Calculated properties

[ωB97M-V/SMD//B3LYP-D4 with 12 explicit outer waters plus a DLPNO-CCSD(T) correction found without them] reaction [Hf(OH)2(H2O)6]²⁺ + C2H4O3 ⇌ [Hf(C2H2O3)(H2O)6]²⁺ + 2 H2O in aqueous solution, ligand, in any protonation state: glycolate (remark: not checked against measurements, and ωB97M-V/SMD's mean absolute error on binding constants is 2.5 log units): common logarithm of the reaction equilibrium constant at 25 °C = 9.2
[HSEsol] zinc(II) oxide, pair made of silver on the zinc site and an oxygen monovacancy, in its lowest form at each charge (remark: not checked against measurements): relaxation volume for q = +2, EF at the VBM = 16.9 Å^3, defect relaxation volume in charge state +2 at EF = E_CBM = 21.6 Å^3, linear strain dependence of the formation energy under in-plane biaxial tension on (001), defect charge +2, Fermi level pinned at the valence band edge = -273 meV/%, rate of change of the formation energy with uniaxial-stress tensile strain along [100], q = +2, Fermi energy at the valence band edge, lowest value over orientations = -112 meV/%, max. dE_f/dε over orientations (uniaxial stress ∥ [100], tensile ε > 0, q = +2, EF = E_VBM) = -56 meV/%
[TASK on r²SCAN geometries] InSb:C (F-43m, N_C = 2.3×10²⁰ cm⁻³, 1.56% of Sb sites), periodic array of neutral dopants, at the undoped r2SCAN+rVV10 lattice, no spin-orbit coupling (remark: the same calculation in HSE06 missed its lab check): calculated hole-induced band gap change in the pristine host (jellium model, equal carrier density) = 0.002 eV, blue shift of the absorption edge of the undoped host at the same hole concentration in jellium = 0.272 eV, optical effective mass of the undoped host with the same number of holes in a jellium background = 0.353 mₑ, unscreened plasma frequency ħω_p (undoped host, same hole density, compensating jellium) = 0.938 eV
[rev-vdW-DF2//r²SCAN+rVV10] initially clean TiO2-terminated tetragonal SrTiO3(001) slab with 5.0 HBr per square nanometre adsorbed, removal of one surface atom as H2O(g), 1.21 nm² cell (remark: not checked against measurements; a rebuilt layer, which a real surface needn't reach; an upper bound): ΔE_rem (minimum over sites found, any ligands supplied by the surface) = 1.19 eV
[r²SCAN+rVV10//rev-vdW-DF2] CH3CH(CH3)NCH(ads) on NiAl(100) with Al termination (remark: the same calculation in rev-vdW-DF2 missed its lab check): formation energy referenced to gas-phase CH4, NH3 and H2 = 2.01 eV
[r²SCAN on HSE06 geometries] magnesia, pair made of scandium on the magnesium site and a magnesium monovacancy, charge +2, spin 3/2, about C2v symmetry, nucleus: Sc with 6 O at 2.05 to 2.17 Å, part of the defect, 3.57 Å from the atom with the most spin (remark: not checked against measurements): CQ(⁴⁵Sc) = 6.62 MHz
[rev-vdW-DF2] SiH4* → SiH3* + H* on the Ni-terminated (100) surface of δ-Ni2Si (b < a < c setting) with 2.9 CH2CHCH2/nm² preadsorbed, 1.05 nm² cell (remark: not checked against measurements; the layer rearranges into a higher form than its reference, and a lower one may exist): ΔEr (each adsorbed species calculated separately) = -0.13 eV
[r2SCAN meta-GGA] amorphous ternary oxide containing indium and gallium in a mole ratio of 1 to 5, O atom (bonded to 1 In and 2 Ga; 3.87 Å from the defect) at an O vacancy (charge 0; the missing O was bonded to 3 Ga; nearest metals Ga at 1.4 Å, Ga at 1.6 Å, Ga at 2.8 Å, Ga at 3.2 Å and Ga at 3.4 Å) (remark: not checked against measurements; a learned potential made the glass; with the core hole its sign may differ): initial-state oxygen 1s core-electron binding energy minus its mean value in the film without defects = -0.19 eV, initial-state oxygen 1s core-electron binding energy minus that of the same atom without the defect = -0.03 eV
[transition-state theory on rev-vdW-DF2//r²SCAN+rVV10] (110) surface of tantalum carrying 3.3 Br per nm² on the terrace, etch step *TaBr + *Br → TaBr2(g) (the Ta is an adatom, and takes Br from the terrace), 1.23 nm² cell (remark: not checked against measurements; its electronic state is in doubt; the products lie above the transition state; the saddle may be that of another motion): log10 of the first-order rate constant k (s⁻¹) for crossing the barrier at 25 °C = 4.5, log10 of the first-order rate constant k (s⁻¹) for crossing the barrier at 250 °C = 8.1, log10 of the first-order rate constant k (s⁻¹) for crossing the barrier at 600 °C = 10.0
[RPBE//rev-vdW-DF2] Si2H6 adsorbed on (112)-oriented, Si-terminated tetragonal MoSi2 after prior adsorption of 14.5 F atoms/nm², 1.24 nm² cell (remark: the same calculation in rev-vdW-DF2 missed its lab check on clean surfaces; the surface itself rearranges; the layer rearranges into a lower form than its reference; may include a further rebuilding of the surface): adsorbate binding energy (negative = attractive) = 0.22 eV, weakening of adsorption relative to the clean surface (positive if weaker) = 0.02 eV
[PBE0-D3(BJ)//ωB97X-D3(BJ)] reactant complex of the gas-phase ligand exchange ScCp2Cl + AlH3 → ScHCpCl + AlH2Cp, singlet (remark: not checked against measurements): relative enthalpy at 298 K (vs. separated reactants) = -162.3 kJ/mol
[binary-encounter-Bethe (BEB) theory on G0W0 levels//ωB97X-D3(BJ)] gaseous BH(OMe), name: hydrido(methoxo)boron (remark: this method missed its lab check): peak total electron-impact ionisation cross-section = 6.98 Å²
[r2SCAN meta-GGA] Be-doped m-HfO2 (P21/c), 3.12 cat% Be, with 1.56% compensating O vacancies, clamped to the polar phase's (111) plane at -2% biaxial strain, in its own lowest orientation, one quasi-random Hf31BeO63 cell (remark: not checked against measurements; the monoclinic phase is strongly distorted): εr^S (static, mean) = 20.8, static permittivity normal to the film at fixed strain, with its long axis at about 55° to the film's normal, its twofold axis at about 55° to the film's normal and the normal within its acute angle = 20.8, orientationally averaged ε∞ = 4.49, minimum principal value of the static relative permittivity tensor at fixed strain = 15.3, intermediate principal low-frequency dielectric constant at constant strain, ionic plus electronic = 20.3, highest principal static relative permittivity at constant strain = 26.6
[ωB97M-V/SMD//B3LYP-D4 with 12 explicit outer waters and a learned potential's vibrations] aqueous conversion of [Ag(C3H3O4)(H2O)3] (tetrahedral, singlet, ligand bound by 1 carboxyl O, protonated at carboxyl O) to [Ag(C3H3O4)(H2O)] (linear, singlet, ligand bound by 1 carboxyl O, protonated at carboxyl O), balanced by liquid water; ligand, in any protonation state: malonate (remark: not checked against measurements; unsure by about 10 kJ/mol): change in standard Gibbs free energy at 25 °C = 23.0 kJ/mol
[HSE06-D3//r²SCAN+rVV10] RuO4 adsorbed on Si0.5Ge0.5(100) with OH on the Si and H on the Ge of each dimer, on alternate sides of the row, coverage 0.82 per nm², reacted: split into RuO2 (on Ge and Si), O (on Si) and O (on Ge and Si), 2 Ru-O bonds opened (remark: not checked against measurements; one random arrangement of the alloy; other products may be lower): adsorption energy of the reacted state relative to the gas-phase molecule (negative if exothermic) = -8.12 eV
[HSE06 hybrid DFT] bixbyite indium(III) oxide, iridium on the indium site, charge +1, spin 1/2, on the In site with 6 O at a mean 2.18 Å, about Ci symmetry, nucleus: Ir with 6 O at 2.00 to 2.06 Å, part of the defect and with the most spin (remark: transition-metal guests' couplings missed their lab check; the orbital term is left out, and may be large; the isotropic part lacks core polarization; in a test radical the isotropic part was over 25% off the all-electron value): anisotropic ¹⁹³Ir hyperfine constant b (A∥ = a + 2b) = -23.7 MHz
[r²SCAN on r²SCAN+rVV10 geometries] non-crystalline Ta2O5 carrying 4.7 OH per nm² of surface, N atom (in C7H12HfNO; bonded to 2 C and Hf; accepting an H bond from O) of the adsorbed product of the step O-Hf(C5H5)(NMe2)2* + H2O → O-Hf(C5H5)(NMe2)(OH)* + HNMe2 (earlier: HfCp(NMe2)3 binds at O-H and loses NMe2 as HNMe2), coverage 0.79 per nm² (remark: one small patch, and a learned potential made the glass; the surface is metastable, as it has a lower form; the product may have lower forms): Bader effective charge of nitrogen in the ground state = -1.29 e, final-state partial charge on N from Bader analysis, including the charge of the core hole = -1.20 e, change in adsorbate Bader electron population from the ground state to the core-hole state (overestimates electron transfer) = 0.19
[r²SCAN + transition-state theory] a-In-Zn-O (In:Zn = 1:3) containing an H_i defect, 153-atom sample no. 7 (remark: a learned potential made the glass; the activation energy is too high, to judge by measurements): lg(D0 / cm² s⁻¹), charge state +1, Arrhenius fit over 100–400 °C = -0.7
[r2SCAN meta-GGA] diffusion of the interstitial C along the coincidence interface of NiAl(110) with Si-terminated 3C-SiC(111), matched at 10:14 surface cells, rotated by 10.9°, SiC strained by 1.4% and -0.6% (remark: this method missed its lab check; an idealized interface): segregation energy referenced to the identical defect in bulk NiAl (negative values favor segregation) = -2.25 eV
[HSE06 hybrid DFT] wurtzite AlN (P63mc), Re on Al's site, net spin 1 μB at charge +1 and 0 μB at charge 0 (remark: such values missed their lab check): full width at half maximum of the emission band at 0 K for electron capture at charge +1 = 0.47 eV, luminescence band width at 0 K for capture of a hole by the defect with charge 0 = 0.48 eV
[HSE06-D3(BJ)//r²SCAN+rVV10] pristine GaAs(110), etch step *GaCl2 + Cl2(g) → *GaCl2-Cl + Cl (on 1 As), where Cl is shared with Ga (Cl2 splitting its Cl-Cl bond; once the site has reacted with 2 Cl2), 1.35 nm² cell (remark: its k-points omit Γ, so the gap may be too wide; the molecule first splits at other atoms; the saddle covers only a later part of the step): calculated thin-slab bandgap (transition state, surface states included) = 2.12 eV
[HSEsol] wurtzite GaN (P63mc), Ca on Ga's site next to Fe on Ga's site, in its lowest form at each charge (remark: not checked against measurements): lowest principal value of the force dipole tensor at defect charge q = +1, Fermi level at the top of the valence band (positive when it dilates the crystal) = 8.4 eV, middle of the three eigenvalues of the elastic dipole P, charge state q = +1, Fermi level pinned at the VBM, P > 0 for expansion = 16.2 eV, P_max(q = +1, EF = E_VBM), largest eigenvalue of the elastic dipole tensor (positive = expansion) = 17.5 eV
[HSE06 hybrid DFT] ordered Hf0.5Zr0.5O2 (Pc, No. 7), pair made of nitrogen on the oxygen site and yttrium on the zirconium site, an ordered alloy, in its lowest form at each charge (remark: not checked against measurements): lowest eigenvalue of the elastic dipole tensor in charge state 0 (positive for lattice expansion) = 4.1 eV, intermediate principal elastic dipole component, charge 0 (sign convention: positive = expansive) = 16.1 eV, maximum eigenvalue of the elastic dipole tensor Pij for q = 0 (positive = expansive) = 21.9 eV
[HISS] extra O atom at an interstitial site near the amorphous Al2O3/amorphous In3GaZn2O8 interface, 2.9 Å into the amorphous Al2O3 from interface 2, bonded to 2 Al + 1 In at charge +2, bonded to 2 Al + 1 Zn at charge -2 (remark: one site in one model; a metastable level in HSE06; includes a wider rearrangement of the stack; not converged with the cell's size; its depth differs with its charge; the same calculation in HSE06 missed its lab check): (-1/-2) charge transition level above the a-In3GaZn2O8 VBM = 1.22 eV